First-principles data

Task: estimate the rev-vdW-DF2 result for β-KrF2 (at 3 GPa).
Answer: directionally averaged hole effective mass (harmonic mean) 1.735 m_e

Task: estimate the r2SCAN+rVV10 result for C5FeO5 (C2/c) (remark: doubtful).
Answer: directionally averaged hole effective mass (harmonic mean) 5.988 m_e

Task: estimate the mBEEF result for SrSnS2 (Pmc21).
Answer: directionally averaged hole effective mass (harmonic mean) 0.186 m_e and E − E(Amm2) -48.31 meV/atom

Task: estimate the TM result for CuGa2PS2 (I-4m2) (+1.5% uniaxial strain along [001]).
Answer: directionally averaged hole effective mass (harmonic mean) 0.371 m_e, energy relative to the unstrained structure 0.725 meV/atom and stress along the uniaxial loading direction (positive for tension) 0.956 GPa

Task: estimate the DFT (PBEsol) result for ordered PbS0.25Te0.75 (R-3m, no. 166) (+1.5% biaxial strain parallel to (0001)) (remark: doubtful).
Answer: directionally averaged hole effective mass (harmonic mean) 0.114 m_e

Q: What does TASK give for 4H-SiC (P63mc, no. 186) (sheared by +4.5% between the [1-100] and [11-20] axes)?
A: The directionally averaged hole effective mass (harmonic mean) is 0.639 m_e.
Experimentally, unstrained SiC (4H, P63mc) has a hole mass of 1 m_e (density-of-states).

Q: What does N12 give for SnTeS4 (P2/m, no. 10) (sheared by +3% between the [100] and [010] axes) (remark: doubtful)?
A: The directionally averaged hole effective mass (harmonic mean) is 0.760 m_e.

Task: estimate the DFT (PBEsol) result for TiCdTeO6 (P-31c, no. 163).
Answer: directionally averaged hole effective mass (harmonic mean) 1.658 m_e